Calculated properties

formula  space group  method  formation energy [eV/atom]  measured
hexagonal Na5ZnSiP  P-6m2, No. 187  LAK  -0.25  -
RbNiZrF7  Amm2  r2SCAN+U  -3.31  -
ZrNb2B4  Immm  GGA-PBE  -0.87  -
rhombohedral NaAgBr2  R-3m, No. 166  r²SCAN  -1.12  -
triclinic Ba2VSeS4  P-1, No. 2  r2SCAN+rVV10  -1.67  -
orthorhombic EuGe  Cmcm, No. 63  r2SCAN+rVV10  -0.84  -
monoclinic Rb3AuO3  C2/m, No. 12  GGA-PBE  -0.96  -
GdPtGa  P-62m  r²SCAN  -1.12  -
orthorhombic BaZnF4  Cmc2_1, No. 36  PBE0  -3.30  -
cubic Lu3Ga3Cr2O12  Ia-3d, No. 230  r2SCAN+U  -2.94  -
2H-LiTaS2  P63/mmc  r²SCAN  -1.41  -
monoclinic CsK2As7  P2_1, No. 4  r²SCAN  -0.44  -
orthorhombic BaMgSiS4  Ama2, No. 40  r2SCAN+rVV10  -1.61  -
monoclinic Cu(BF4)F2  C2/m, No. 12  r²SCAN  -2.31  -
cubic Ba2BiTaO6  Fm-3m, No. 225  r2SCANh  -2.75  -
cubic NaMnF3  Pm-3m, No. 221  r2SCAN+U  -2.86  -
LiBO2  P-4m2  r²SCAN  -2.40  LiBO2 (P21/c): formation enthalpy -246.7 kcal/mol, or -2.674 eV/atom (298 K)
tetragonal Lu2YPt2  P4/mbm, No. 127  r²SCAN  -1.13  -
Re2Co21B6  Fm-3m  r²SCAN  -0.10  -
cubic MgTiPd2  Fm-3m, No. 225  GGA-PBE  -0.61  -
CuFe2O4  R3m  r²SCAN  -1.34  CuFe2O4 (phase not stated): formation enthalpy -230.69 kcal/mol (single crystal, 298 K)
tetragonal K2LiYSb2  P-4m2, No. 115  r²SCAN  -0.91  -
tetragonal LiMgPt2  I4/mmm, No. 139  r²SCAN  -0.74  -
rhombohedral Lu2Fe14Co3  R-3m, No. 166  r²SCAN  -0.07  -